Calculations on the GaNaTe2(211) surface (I4/mcm, #140) with r2SCAN+rVV10 yield a surface energy γ of 0.36 J m⁻².

Calculations on the (101) surface of Li3Pb2Lu3Te8 (P2/m) with r2SCAN+rVV10 (remark: may be polar) yield a surface energy γ of 0.56 J m⁻².

With DFT-r2SCAN, we obtain for the CdP4Zn(100) surface (C2, #5) a surface energy γ of 0.64 J m⁻².

Calculations on the alpha-HgS(10-12) surface (P3_121, #152) with DFT-r2SCAN yield a surface energy γ of 0.23 J m⁻².

Calculations on the Na2S3Sn2(201) surface (Cm, #8) with DFT-r2SCAN yield a surface energy γ of 0.34 J m⁻².

Calculations on the IrNb6Si(111) surface (Pmna, #53) with DFT-r2SCAN yield a surface energy γ of 2.66 J m⁻².

With DFT-r2SCAN, we obtain for the MgN3Zr2(10-1) surface (C2/m, #12) a surface energy γ of 1.38 J m⁻².

Calculations on the GeTe2Tl(100) surface (P-42_1m, #113) with r2SCAN+rVV10 yield a surface energy γ of 0.25 J m⁻².

Calculations on the A15 SiW3(310) surface (Pm-3n, #223) with DFT-r2SCAN yield a surface energy γ of 2.99 J m⁻².

With DFT-r2SCAN, we obtain for the CuP3Si2(100) surface (Cmc2_1, #36) a surface energy γ of 0.89 J m⁻².

Calculations on the BeLi2O4Si(010) surface (P2_1/c, #14) with DFT-r2SCAN yield a surface energy γ of 0.72 J m⁻².

Calculations on the NiAs-type IrSb(20-21) surface with DFT-r2SCAN yield a surface energy γ of 1.04 J m⁻².

With DFT-r2SCAN, we obtain for the (210) surface of ScNi2B2C (P4/mmm) (no spin) a surface energy γ of 0.53 J m⁻².

With DFT-r2SCAN, we obtain for the BaBeSe4Si(111) surface (Ama2, #40) a surface energy γ of 0.43 J m⁻².

With DFT-r2SCAN, we obtain for the BeScSi(10-12) surface (P6_3/mmc, #194) a surface energy γ of 1.66 J m⁻².

With DFT-r2SCAN, we obtain for the BaFSe(111) surface (C2/m, #12) (remark: perhaps lowered by a distortion) a surface energy γ of 0.26 J m⁻².

Calculations on the BRu6Zr2(211) surface (Fm-3m, #225) with DFT-PBEsol yield a surface energy γ of 2.90 J m⁻².

With DFT-r2SCAN, we obtain for the (112) surface of Ta6MnFe17Ga8 (I4mm) a surface energy γ of 2.18 J m⁻².

With r2SCAN+rVV10, we obtain for the Cs2Te2(301) surface (Pbam, #55) a surface energy γ of 0.29 J m⁻².

Calculations on the (01-13) surface of Zn3SbTe2 (P3m1) with r2SCAN+rVV10 yield a surface energy γ of 0.47 J m⁻².

With r2SCAN+rVV10, we obtain for the As4CdMg(010) surface (F222, #22) a surface energy γ of 0.67 J m⁻².

With DFT-r2SCAN, we obtain for the (101) surface of Ag2Ge2Sb2Se5S (P21) a surface energy γ of 0.19 J m⁻².

Calculations on the (0001) surface of MnV3Cl8 (P-3m1) with r2SCAN+U+rVV10 yield a surface energy γ of 0.11 J m⁻².

With DFT-r2SCAN, we obtain for the GeSnTe2(01-15) surface (R3m, #160) a surface energy γ of 0.25 J m⁻².

With DFT-r2SCAN, we obtain for the Gd3Ge4LuO14(20-25) surface (R-3m, #166) (remark: may be polar) a surface energy γ of 1.49 J m⁻².

With DFT-r2SCAN, we obtain for the B2Mn5Si(102) surface (I4/mcm, #140) a surface energy γ of 2.27 J m⁻².

With DFT-r2SCAN, we obtain for the Al3Pd4Zn(001) surface (P4/mmm, #123) a surface energy γ of 1.48 J m⁻².

With DFT-r2SCAN, we obtain for the BaPtSi3(001) surface (I4mm, #107) a surface energy γ of 0.96 J m⁻².

Calculations on the Mg3Sb2(010) surface (Fdd2, #43) with DFT-r2SCAN yield a surface energy γ of 0.40 J m⁻².

With DFT-r2SCAN, we obtain for the Ga2O7Pt2(100) surface (C2/m, #12) a surface energy γ of 0.48 J m⁻².

Calculations on the N2NbTa(10-11) surface (P3m1, #156) with DFT-r2SCAN yield a surface energy γ of 2.84 J m⁻².

Calculations on the BaCa3Na3(11-23) surface (P-6m2, #187) with DFT-r2SCAN yield a surface energy γ of 0.38 J m⁻².